Computed values

AmSb (space group R-3m), Zr-on-Am substitution, site fraction 1/14
functional: PBEsol
remark: doubtful
density of states within about 0.4 eV of the Fermi energy: 2.134 states/eV per atom

VPtGa (space group I4mm), (110)-oriented surface, 3.9 Å slab
functional: r2SCAN
mean NN distance: 2.516 Å
z$_{max}$ − z$_{min}$ of the slab's atomic positions: 2.313 Å
smallest interatomic separation: 2.442 Å

In4GaTe4Se (space group Imm2), (100) surface, 8.5 Å film
functional: HSE06
density of states within about 0.2 eV of the Fermi energy: 0.358 states/eV per atom

SrCu$_{4}$Sn$_{2}$ (space group I4/mcm), (101)-oriented surface, 14.0 Å slab
functional: SOGGA
remark: doubtful: it includes the strain energy of another functional's geometry
γ$_{surf}$: 1.13 J m-2

SiTe (space group Cmc2$_{1}$)
functional: rVV10
atomic volume: 29.2 A^3/atom

Fe2Ti3O8 (space group C2/m)
functional: HSE06
largest on-site spin moment: 3.697 μ_B

Hf2NiSi2 (space group P4/mbm)
functional: PBEsol
elastic stiffness constant C$_{33}$: 269.6 GPa
elastic stiffness constant C$_{44}$: 135.4 GPa
maximum zone-centre vibrational frequency of the computational cell: 454.0 cm^-1
VRH Poisson's ratio: 0.257
aggregate compressional wave velocity V$_{P}$: 5.441 km/s
isotropic aggregate V$_{S}$: 3.110 km/s

Mg8ScPt6 (space group R-3), (10-11) surface, 12.3 Å film
functional: r2SCAN+SOC
work function Φ: 3.69 eV

Sc$_{3}$Sb$_{2}$S (space group P-3m1), (10-10)-oriented surface, 13.6 Å slab
functional: PBEsol
density of states within about 0.2 eV of the Fermi energy: 0.454 states/eV per atom

GeSe$_{2}$ (space group Fdd2)
functional: LMBJ
calculated widest gap in the density of states around E$_{F}$: 2.281 eV
calculated E$_{LUMO}$ − E$_{HOMO}$: 2.281 eV
expt.: GeSe2 (amorphous, glass): optical gap = 2.24 eV (approximate)

Au4MgIn7 (space group Immm), close pair
functional: TM
density of states within about 0.4 eV of the Fermi energy: 0.329 states/eV per atom

Hf4 S1 Se1 Te6 (space group Pm, No. 6), neutral Hf self-interstitial (Hf_i), 24-atom cell, chemical potentials of the pure elements
functional: HSE06+D3(BJ)
remark: doubtful: it includes the strain energy of another functional's geometry
E$_{f}$: -1.96 eV

Sn$_{8}$GeSi$_{7}$ (space group P-4), v$_{\mathrm{Sn}}^{0}$ defect (site 4 of 4), 32 atoms/cell
functional: r2SCAN
mean outward relaxation of the nearest neighbours around the defect: -0.490 Å
largest host-atom relaxation distance: 0.507 Å

BaCaZn (space group P4/nmm), (101) surface, 11.1 Å film
functional: HSEsol
work function Φ: 2.86 eV

Ta$_{2}$VO$_{6}$ (space group C2/m), (010)-oriented surface, 7.4 Å slab
functional: LDA
remark: doubtful: it includes the strain energy of another functional's geometry
γ$_{surf}$: 1.13 J m-2

CaZnO2 (space group Pnma), (001) surface, 10.7 Å film
functional: r2SCAN
γ$_{surf}$: 1.37 J m-2

Y$_{4}$Se$_{5}$Te (space group C2/m), v$_{\mathrm{Se}}^{0}$ defect (site 2 of 3), 30-atom simulation cell, with respect to the elemental phases
functional: HSE06
remark: doubtful: it includes the strain energy of another functional's geometry
E$_{f}$: 3.41 eV

CsMgAgSe$_{2}$ (space group C2/m)
functional: r2SCAN
unit-cell edge length a: 6.410 Å
cell parameter along the b axis: 14.74 Å
length of lattice vector c: 6.460 Å

Pt$_{5}$PbSi (space group P4/mmm)
functional: SG4
density of states within about 0.4 eV of the Fermi energy: 0.222 states/eV per atom

ZrTiZn4 (space group F-43m), Li substituting for Zn, 1 in 16
functional: PBEsol
density of states within about 0.4 eV of the Fermi energy: 0.693 states/eV per atom
spin polarization near the Fermi level: -9.35 %
largest on-site spin moment: 1.212 μ_B

YGa$_{4}$ (space group Imma), (100)-oriented surface, 6.6 Å slab
functional: r2SCAN
remark: doubtful
density of states within about 0.2 eV of the Fermi energy: 0.312 states/eV per atom

LaZr2Ga2 (space group I4/mmm), (100) surface, 4.3 Å film
functional: r2SCAN+SOC
remark: doubtful: it includes the strain energy of another functional's geometry
γ$_{surf}$: 1.47 J m-2

Rb$_{3}$ClBr$_{2}$ (space group P-3m1)
functional: DD-PBE0
calculated band gap E$_{g}$: 7.59 eV

SrSiO$_{3}$ (space group Pm-3m), Na$_{\mathrm{Sr}}$ defect, 1 out of 8
functional: r2SCAN
unit-cell edge length a: 3.644 Å
average distance from the impurity site to the 12 nearest atoms: 2.571 Å
volumetric strain based on volume per atom: -1.111 %

Ba$_{2}$ZnIn (space group Fm-3m), (110)-oriented surface, 14.5 Å slab
functional: PET-MAD-S 1.6 (machine-learned potential)
γ$_{surf}$: 0.46 J m-2

RuSeTe (space group P2$_{1}$/c)
functional: HSE06
calculated widest gap in the density of states around E$_{F}$: 1.291 eV
calculated E$_{LUMO}$ − E$_{HOMO}$: 1.291 eV

CaCo2SiP (space group I4mm)
functional: vdW-DF-cx
density of states within about 0.4 eV of the Fermi energy: 0.633 states/eV per atom

Bi$_{2}$Si$_{3}$O$_{9}$ (space group P6$_{3}$/m), Sb$_{\mathrm{Bi}}$ defect, 1 out of 4
functional: RS-DDH
calculated widest gap in the density of states around E$_{F}$: 6.360 eV
calculated E$_{LUMO}$ − E$_{HOMO}$: 6.360 eV

Al$_{4}$InGaP$_{4}$As$_{2}$ (space group Cm)
functional: LAK
remark: doubtful: it includes the strain energy of another functional's geometry
ΔH$_{mix}$ relative to In$_{5}$GaP$_{4}$As$_{2}$ (Cm) and Al$_{5}$GaP$_{4}$As$_{2}$ (Cm): 6.734 meV atom⁻¹

orthorhombic YAlO$_{3}$, W$_{\mathrm{Al}}$ defect, 1 out of 8
functional: HISS
calculated E$_{LUMO}$ − E$_{HOMO}$: 3.644 eV
total magnetization of the cell: 3 μ_B

HfTaSi (space group P4/nmm), (100)-oriented surface, 9.5 Å slab
functional: r2SCAN
mean NN distance: 2.694 Å
z$_{max}$ − z$_{min}$ of the slab's atomic positions: 7.742 Å
smallest interatomic separation: 2.665 Å

RbAu3Si (space group R3m), (11-20) surface, 13.6 Å film
functional: HSE06
calculated band gap E$_{g}$: 0.00 eV